Simulation summary

## clean W(110), C atom (bonded to 2 H, N and C; one of 3 alike) of intact adsorbed Hf(NEtMe)4, 0.67 nm⁻² coverage
r²SCAN on r²SCAN+rVV10 geometries results
Bader charge on C in the ground state: 0.28 e
QTAIM charge of C in the presence of the core hole, including the hole's charge: -0.78 e
screening electrons gained by the adsorbate with the core hole (Bader count, which overstates charge transfer): 0.58
spread of initial-state C 1s binding-energy shifts over like sites (maximum minus minimum): 0.31 eV

## bare (0001)-oriented β-Si3N4 surface, C atom (bonded to 3 H and N; one of 6 alike) of intact adsorbed SiH(NMe2)3, 0.67 nm⁻² coverage
r²SCAN on r²SCAN+rVV10 geometries results
remark: the surface is metastable, as it has a lower form; at best metastable, as a reacted form is lower
Bader charge on C in the ground state: 0.25 e
QTAIM charge of C in the presence of the core hole, including the hole's charge: -0.80 e
screening electrons gained by the adsorbate with the core hole (Bader count, which overstates charge transfer): 0.16
spread of initial-state C 1s binding-energy shifts over like sites (maximum minus minimum): 0.65 eV

## hydroxylated monoclinic HfO2 (-111) facet with 2.3 terminal OH and 2.3 μ-OH groups per nm², C atom (in C10H24N3W; bonded to N and 3 C; C-N 1.50 Å, C-C 1.53 to 1.54 Å) of the adsorbed product of the step O-H* + W(NtBu)2(NMe2)2 → O-W(NtBu)2(NMe2)* + HNMe2, 0.76 nm⁻² coverage
r²SCAN on r²SCAN+rVV10 geometries results
remark: the product may have lower forms
Bader charge on C in the ground state: 0.39 e
QTAIM charge of C in the presence of the core hole, including the hole's charge: -0.69 e
screening electrons gained by the adsorbate with the core hole (Bader count, which overstates charge transfer): 0.18

## bare (110) face of NiAl, C atom (in a molecule with no bond to the surface; bonded to 3 C and Pt) of intact adsorbed Pt(MeCp)Me3, 1.08 nm⁻² coverage
r²SCAN on r²SCAN+rVV10 geometries results
remark: a charge-transfer final state, so the main line may lie higher
QTAIM charge of C in the presence of the core hole, including the hole's charge: -1.21 e
screening electrons gained by the adsorbate with the core hole (Bader count, which overstates charge transfer): 0.45

## 4H-CSi [P63mc, #186], complex formed by antisite C on the Si sublattice and a substitutional Ti impurity at the Si site, 4H polytype, charge 0, on the Si site with 4 C at 1.88 to 1.89 Å, atom: C with 4 C at 1.63 to 1.69 Å, part of the defect
r2SCAN meta-GGA results
ground-state Bader charge of C: 0.10 e

## clean amorphous Al2O3, C atom (bonded to 3 H and Ga; one of 2 alike) of intact adsorbed GaMe3, 0.90 nm⁻² coverage
r²SCAN on r²SCAN+rVV10 geometries results
remark: one small patch, and a learned potential made the glass; partly dissociated, with a bond stretched by over 18%; at best metastable, as a reacted form is lower
Bader charge on C in the ground state: -0.41 e
QTAIM charge of C in the presence of the core hole, including the hole's charge: -1.22 e
screening electrons gained by the adsorbate with the core hole (Bader count, which overstates charge transfer): 0.09
spread of initial-state C 1s binding-energy shifts over like sites (maximum minus minimum): 0.15 eV

## hydroxylated monoclinic ZrO2(-111), with 4.5 bridging OH per nm², C atom (bonded to O and Co; one of 2 alike) of intact adsorbed CoCp(CO)2, coverage 0.75 per nm²
r²SCAN on r²SCAN+rVV10 geometries results
Bader charge on C in the ground state: 0.95 e

## hydroxyl-terminated bixbyite In2O3(111) with 3.4 bridging OH groups per square nanometer, C atom (in C4H12NSi; bonded to 2 H, N and C; one of 2 alike) of the adsorbed product of the step O-H* + SiH2(NEt2)2 → O-SiH2(NEt2)* + HNEt2, 0.56 nm⁻² coverage
r²SCAN on r²SCAN+rVV10 geometries results
remark: the product may have lower forms
Bader charge on C in the ground state: 0.26 e
QTAIM charge of C in the presence of the core hole, including the hole's charge: -0.78 e
screening electrons gained by the adsorbate with the core hole (Bader count, which overstates charge transfer): 0.17
spread of initial-state C 1s binding-energy shifts over like sites (maximum minus minimum): 0.20 eV

## bare AlN(10-10), C atom (in C4H10Ga; bonded to 3 H and C; one of 2 alike) of reacted GaEt3 (split into C4H10Ga (on Al and N) and C2H5 (on Al)), coverage 1.08 per nm²
r²SCAN on r²SCAN+rVV10 geometries results
remark: other products may be lower
Bader charge on C in the ground state: -0.01 e
QTAIM charge of C in the presence of the core hole, including the hole's charge: -1.11 e
screening electrons gained by the adsorbate with the core hole (Bader count, which overstates charge transfer): 0.18
spread of initial-state C 1s binding-energy shifts over like sites (maximum minus minimum): 0.13 eV

## OH- and H-passivated Si(100)-2×1 (one of each per dimer, OH lining one side of the row and H the other), C atom (in a molecule with no bond to the surface; bonded to 3 H and C) of intact adsorbed SiMe3(OEt), 0.85 nm⁻² coverage
r²SCAN on r²SCAN+rVV10 geometries results
remark: the surface is metastable, as it has a lower form
Bader charge on C in the ground state: 0.03 e
QTAIM charge of C in the presence of the core hole, including the hole's charge: -1.09 e
screening electrons gained by the adsorbate with the core hole (Bader count, which overstates charge transfer): 0.06